Calculated properties

Pd2SnSe3 (P-3) by GAM → mean density of states in a window of roughly ±0.4 eV centred on EF 0.511 states/eV per atom
rhombohedral KRuO3 (R-3) by HSE06 → mean density of states in a window of roughly ±0.4 eV centred on EF 0.282 states/eV per atom
orthorhombic silicon disulfide (Ibam), rhodium substitutional on silicon, doped with 10% rhodium by HSE06 → computed highest occupied to lowest unoccupied eigenvalue gap 1.429 eV, net spin magnetization integrated over the cell 1 μB, largest single-site spin moment (m_max) 0.490 μB
cubic V6IrRh (Pm-3) by BLYP (remark: doubtful: it includes the strain energy of another functional's geometry) → mixing energy relative to V3Ir and V3Rh in the Pm-3n structure -1.182 meV atom⁻¹
CaMnFeC2 (Fdd2) by PET-OMat-S (machine-learned potential) → GH 78.92 GPa, VRH Young's modulus 207.4 GPa, maximum zone-centre phonon frequency ω_max of the modelled cell 737.8 1/cm, mixing energy relative to CaFe2C2 and CaMn2C2 in the Fddd structure -1.101 meV atom⁻¹, VRH Poisson's ratio 0.314, longitudinal wave velocity of the polycrystalline aggregate 7.568 km/s
orthorhombic CaLaNiCu (Amm2), (010) surface, 7.9 Å thick by r2SCAN → average nearest-neighbor distance 2.657 Å, distance between the top and bottom atomic planes of the slab 6.325 Å, minimum interatomic distance 2.467 Å
orthorhombic Sr2Pd5Au5 (Pmmm), silver substitutional on gold (12-fold site), 1-in-10 replacement by MS-B86bl → mean density of states in a window of roughly ±0.4 eV centred on EF 0.477 states/eV per atom
Mg2ScSn3, slab model of the (100) surface, approximately 9 Å in thickness, {110}-oriented with respect to the parent tetragonal axes by PBEsol → mean density of states in a window of roughly ±0.2 eV centred on EF 0.552 states/eV per atom
δ-manganese orthogermanate, (010) surface, 13.9 Å thick by LDA (remark: not the ground state) → total magnetic moment per atom 1.40 μ_B/atom
Hf2TiVO8 (Pmmm) by HSE06 (remark: doubtful) → computed widest band gap in the vicinity of the Fermi level 2.477 eV
CuBSSe (Cc) by PBEsol+D3(BJ) → mh* (harmonic average over directions) 0.406 m_0
orthorhombic HfZn2Ga2 (Cmcm) by HSE06 → mean density of states in a window of roughly ±0.2 eV centred on EF 0.262 states/eV per atom
CuGeAsSe (R3m) by PET-OMat-S (machine-learned potential) → elastic stiffness constant C44 25.78 GPa, VRH Poisson's ratio 0.306, longitudinal wave velocity of the polycrystalline aggregate 4.256 km/s, transverse sound velocity vt of the polycrystalline aggregate 2.251 km/s, Debye temperature derived from elastic moduli 264.9 K
tetragonal Ti4CoSn (P4/mcc), (101) surface, 8.0 Å thick by r2SCAN → average nearest-neighbor distance 2.450 Å, distance between the top and bottom atomic planes of the slab 7.127 Å, minimum interatomic distance 2.323 Å
orthorhombic TaNb2Mo9 (Immm) by PET-OMAD-S (machine-learned potential) → GH 82.65 GPa, VRH Young's modulus 222.1 GPa, maximum zone-centre phonon frequency ω_max of the modelled cell 253.6 1/cm, mixing energy relative to NbMo3 and TaMo3 in the Fm-3m structure -0.562 meV atom⁻¹, VRH Poisson's ratio 0.344, longitudinal wave velocity of the polycrystalline aggregate 5.672 km/s
tetragonal HfTiZnGa (I-4m2), (100) surface, 4.1 Å thick by PBEsol → mean density of states in a window of roughly ±0.2 eV centred on EF 1.958 states/eV per atom
tetragonal Sc4TiN4 (I4/m) by PBEsol → mean density of states in a window of roughly ±0.4 eV centred on EF 0.403 states/eV per atom
SrRh2As2 (I4/mmm), (101) surface, 19.1 Å film by HISS → workfunction 4.46 eV
triclinic MgGaAlSe2TeS (P1) by MS2 → computed Eg 2.45 eV
ScTi2PtN (I4/mcm) by PBEsol → mean density of states in a window of roughly ±0.2 eV centred on EF 0.453 states/eV per atom, GH 96.29 GPa, VRH Young's modulus 247.2 GPa, elastic stiffness constant C11 326.1 GPa, elastic stiffness constant C12 117.0 GPa, elastic stiffness constant C13 130.1 GPa
tetragonal La4Ge2As (I-42d), gallium substitutional on germanium, 1-in-8 replacement by LDA (remark: doubtful: it includes the strain energy of another functional's geometry) → substitutional energy 0.84 eV
orthorhombic Ta2NbMoS8 (Pmm2), neutral missing sulfur atom (next to 1 Nb and 2 Ta), 24-site supercell, all Δμ = 0 relative to the elemental phases by r²SCAN+D3(BJ) → formation energy 2.76 eV
trigonal LaCoZn (P31m) by HSEsol → mean density of states in a window of roughly ±0.4 eV centred on EF 0.512 states/eV per atom
monoclinic TiWO4 (C2/m) by r2SCAN → V/N 12.3 Å³/atom